According to r²SCAN with semicore states, a Ga atom (bonded to 4 O at 1.81 to 1.89 Å) (the highest in coupling of 3 such) in low-density a-InGaZnO4 (ρ = 5.24 g/cm³) (undefected host, quenched structure no. 1) (remark: such values missed their lab check; a learned potential made the glass; the sign means little, as η is near 1) has a ⁷¹Ga C_Q of -21.5 MHz.
At the r²SCAN level, a Ga atom (bonded to 4 O; 3.47 Å from the defect) at interstitial H (charge +1; as a hydroxyl; nearest metals Ga at 2.3 Å, Ga at 2.6 Å, Ga at 2.7 Å, Ga at 2.8 Å and Ga at 2.9 Å) in amorphous Ga2O3 (remark: such values missed their lab check; a learned potential made the glass; includes a lasting rearrangement of the glass) shows a ⁷¹Ga C_Q of -17.3 MHz and a ηQ of 0.47.
At the r²SCAN level, a Ga atom (with a share of the trapped electrons; neighbours O at 1.86, 1.87 and 1.94 Å; nearest metal In at 2.53 Å; 2.6 Å from the defect) at interstitial H (charge -1; as a hydroxyl; nearest metals Ga at 2.6 Å, In at 2.6 Å, In at 2.6 Å, In at 2.7 Å and In at 3.2 Å) in non-crystalline In-Ga oxide of metal composition In:Ga = 1:1 (remark: such values missed their lab check; a learned potential made the glass; it may ionize in a larger cell; metals trap two of the electrons, and in HSE06 such forms are almost never as stable as charge +1) shows a ⁷¹Ga C_Q of 20.4 MHz and a ηQ of 0.58.
According to r²SCAN, a Ga atom (bonded to 4 O; 3.96 Å from the defect) at an O vacancy holding one H (charge +1; as H on metal; the missing O was bonded to 1 In, 1 Ga and 1 Zn; nearest metals Zn at 1.8 Å, In at 2.2 Å, Ga at 2.7 Å, Zn at 3.3 Å and Zn at 3.7 Å) in amorphous oxide with a metal composition of In:Ga:Zn = 1:3:2 (remark: such values missed their lab check; a learned potential made the glass) has a ⁷¹Ga C_Q of -21.7 MHz and a ηQ of 0.59.
At the r²SCAN level, a Ga atom (bonded to 4 O; 3.44 Å from the defect) at interstitial H (charge -1; as a hydroxyl; nearest metals Zn at 2.4 Å, Zn at 2.4 Å, Ga at 3.1 Å, In at 3.4 Å and Ga at 3.4 Å) in amorphous In-Ga-Zn oxide (In:Ga:Zn = 1:1:4) (remark: such values missed their lab check; a learned potential made the glass; metals trap two of the electrons, and in HSE06 such forms are almost never as stable as charge +1) shows a ⁷¹Ga C_Q of 25.6 MHz and a ηQ of 0.20.
According to HSE06 on r²SCAN geometries, a Ga atom (bonded to 4 O; 3.07 Å from the defect) at interstitial H (charge -1; as a hydroxyl; nearest metals Zn at 2.5 Å, Zn at 2.5 Å, In at 2.6 Å, In at 2.9 Å and In at 3.0 Å) in amorphous oxide with a metal composition of In:Ga:Zn = 4:2:3 (remark: such values missed their lab check; a learned potential made the glass; it may ionize in a larger cell; metals trap two of the electrons, and in HSE06 such forms are almost never as stable as charge +1) has a ⁷¹Ga C_Q of 15.3 MHz.
At the r²SCAN level, a Ga atom (with a share of the trapped electrons; neighbours O at 1.88, 1.90 and 1.91 Å; nearest metal Zn at 2.68 Å; 1.43 Å from the defect) at an O vacancy (charge 0; the missing O was bonded to 1 Ga and 3 Zn; nearest metals Ga at 1.4 Å, Zn at 1.7 Å, Zn at 2.0 Å, Zn at 2.2 Å and In at 2.9 Å) in amorphous oxide with a metal composition of In:Ga:Zn = 1:1:2 (remark: such values missed their lab check; a learned potential made the glass) shows a ⁷¹Ga C_Q of 10.7 MHz and a ηQ of 0.15.
According to HSE06 on r²SCAN geometries, a Ga atom (bonded to 5 O; 2.44 Å from the defect) at interstitial H (charge -1; as a hydroxyl; nearest metals Ga at 2.4 Å, In at 2.6 Å, Zn at 2.7 Å, In at 2.7 Å and In at 2.9 Å) in amorphous oxide with a metal composition of In:Ga:Zn = 3:1:2 (remark: such values missed their lab check; a learned potential made the glass; metals trap two of the electrons, and in HSE06 such forms are almost never as stable as charge +1; includes a lasting rearrangement of the glass) has a ⁷¹Ga C_Q of -32.7 MHz.